DFT results

[r2SCAN+rVV10 shifted to the HSE06 gap] Cs2AgCmI6 (Fm-3m, no. 225): photon energy at which the direct absorption coefficient reaches 10 μm⁻¹ = 4.57 eV, direct optical absorption coefficient α at λ = 589 nm = 0.00 per μm, ideal solar cell efficiency for a 0.5 μm thick absorber with direct absorption only = 0.2 %
[r²SCAN] HoCuGe (P6_3/mmc, no. 194): unscreened free-carrier plasma energy ħω_p = 2.86 eV, lowest principal unscreened plasma frequency = 1.89 eV, lowest-energy plasmon = 15.11 eV, localized surface plasmon resonance quality factor −ε1/ε2 at 633 nm = 0.31, solar absorptance at zero transmittance = 46 %, visible light transmittance of a 10 nm film = 33 %